Computed values

MACE-MPA-0 (machine-learned potential) predicts that a neutral vacancy on the cadmium sublattice (VCd) (site 2 of 4) in ordered CdS0.75Te0.25 in Pm, monoclinic (32-atom simulation cell, with respect to the elemental phases) has a formation enthalpy of 2.17 eV.
BEEF-vdW gives a neutral vacancy on the germanium sublattice (VGe) (4-fold site) in MgLa2Ni4Ge3 (magnesium lanthanum nickel germanide) in P-4m2, tetragonal (30-atom simulation cell, with respect to the elemental phases) (remark: doubtful: it includes the strain energy of another functional's geometry) a formation enthalpy of 2.98 eV.
r²SCAN predicts that a neutral vacancy on the zirconium sublattice (VZr) in ZrTiN (zirconium titanium nitride) in C2/m, monoclinic (36-atom simulation cell, with respect to the elemental phases) has a formation enthalpy of 3.68 eV.
GGA-PBEsol gives a neutral Sn vacancy (next to 3 C and 1 Si) in Sn2Si7C in R3m (40-atom cell, from the pure elements) a formation enthalpy of 3.87 eV.
r²SCAN predicts that a neutral nickel-on-palladium antisite defect (NiPd) in SrPdNiSb2 (strontium palladium nickel antimonide) in P4/nmm, tetragonal (30-atom simulation cell, with respect to the elemental phases) has a formation enthalpy of 0.53 eV.
HSE predicts that a neutral tellurium-on-zinc antisite defect (TeZn) (site 7 of 7) in Zn7S2Te5 in R3m, rhombohedral (42-atom simulation cell, with respect to the elemental phases) has a formation enthalpy of 2.39 eV.
HSE predicts that a neutral vacancy on the aluminum sublattice (VAl) (2-fold site) in SrNi2Al9 intermetallic in P6/mmm, hexagonal (24-atom simulation cell, with respect to the elemental phases) (remark: doubtful: it includes the strain energy of another functional's geometry) has a formation enthalpy of 0.82 eV.
DFT-LDA gives a neutral silicon-on-germanium antisite defect (SiGe) (site 3 of 7) in ordered Ge1.75Si0.25C in P3m1, trigonal (36-atom simulation cell, with respect to the elemental phases) (remark: doubtful: it includes the strain energy of another functional's geometry) a formation enthalpy of -0.56 eV.
r²SCAN gives a neutral carbon interstitial (C_i) in Hf3Zr3TiN8 (hafnium zirconium titanium nitride) in R-3m, rhombohedral (60-atom simulation cell, with respect to the elemental phases) (remark: doubtful) a formation enthalpy of 3.61 eV.
optB88-vdW predicts that a neutral B-on-C antisite (site 2 of 2) in LaYBC2 in I4mm (25-atom cell, from the pure elements) (remark: doubtful: it includes the strain energy of another functional's geometry) has a formation enthalpy of 0.39 eV.
GGA-PBEsol predicts that a neutral vacancy on the gold sublattice (VAu) (next to 10 Au and 2 Bi) in Au7Bi intermetallic in Fm-3m, cubic (Au-rich case, periodic cell with 32 atoms) has a formation enthalpy of 0.17 eV.
DFT-LDA predicts that a neutral vacancy on the silicon sublattice (VSi) (14-fold site) in HfMoSi4 (hafnium molybdenum silicide) in P4/mmm, tetragonal (24-atom simulation cell, with respect to the elemental phases) (remark: doubtful: it includes the strain energy of another functional's geometry) has a formation enthalpy of 3.05 eV.
MACE-MPA-0 (machine-learned potential) gives a neutral Cr-on-Zr antisite (site 3 of 3) in Zr6CrN7 in R-3m (42-atom cell, from the pure elements) a formation enthalpy of 3.10 eV.
optB86b-vdW predicts that a neutral gallium-on-scandium antisite defect (GaSc) in Sc6Ga2O (scandium gallium oxide) in Fm-3m, cubic (36-atom simulation cell, with respect to the elemental phases) (remark: doubtful: it includes the strain energy of another functional's geometry) has a formation enthalpy of 0.46 eV.
r²SCAN predicts that a neutral Rh-on-Ir antisite in IrRh3 in Pmmm (32-atom cell, Ir-rich) has a formation enthalpy of 0.06 eV.
PET-OMat-S (machine-learned potential) predicts that a neutral vacancy on the iridium sublattice (VIr) (next to 8 Hf, 4 Ir and 2 Rh) in Hf6Ir5Rh intermetallic in P-1, triclinic (24-atom simulation cell, with respect to the elemental phases) has a formation enthalpy of 2.29 eV.
rev-vdW-DF2 predicts that a neutral carbon interstitial (C_i) in PdRhLaSbAs in P4/nmm, tetragonal (30-atom simulation cell, with respect to the elemental phases) (remark: doubtful: it includes the strain energy of another functional's geometry) has a formation enthalpy of 3.15 eV.
HSE predicts that a neutral silicon-on-tin antisite defect (SiSn) (next to 1 Si and 3 Sn) in ordered Sn0.5Ge0.25Si0.25 in P63mc, hexagonal (32-atom simulation cell, with respect to the elemental phases) (remark: doubtful: it includes the strain energy of another functional's geometry) has a formation enthalpy of -0.14 eV.
HSE gives a neutral Hf vacancy in HfTaPd6 in P63/mmc (48-atom cell, from the pure elements) (remark: doubtful: it includes the strain energy of another functional's geometry) a formation enthalpy of 2.65 eV.
MACE-MPA-0 (machine-learned potential) predicts that a neutral vacancy on the oxygen sublattice (VO) in TiCsO6I in P312, trigonal (27-atom simulation cell, with respect to the elemental phases) has a formation enthalpy of 0.99 eV.
r2SCAN+D4 gives a neutral N vacancy (next to 4 Ga) in InGa2N2As in P3m1 (48-atom cell, from the pure elements) (remark: doubtful: it includes the strain energy of another functional's geometry) a formation enthalpy of 1.54 eV.
DFT-LDA gives a neutral vacancy on the calcium sublattice (VCa) (site 2 of 3) in Ca5As4P4 in C2/m, monoclinic (26-atom simulation cell, with respect to the elemental phases) (remark: doubtful: it includes the strain energy of another functional's geometry) a formation enthalpy of 4.99 eV.
DFT-LDA predicts that a neutral sulfur-on-antimony antisite defect (SSb) (site 3 of 3) in a sheet of Sb6STe8 (30-atom simulation cell, with respect to the elemental phases) (remark: doubtful: it includes the strain energy of another functional's geometry) has a formation enthalpy of 1.61 eV.
HSE gives a neutral native barium interstitial (Ba_i) in Ba2Pd3AgSb4 (barium palladium silver antimonide) in P-4m2, tetragonal (30-atom simulation cell, with respect to the elemental phases) (remark: doubtful: it includes the strain energy of another functional's geometry) a formation enthalpy of 3.02 eV.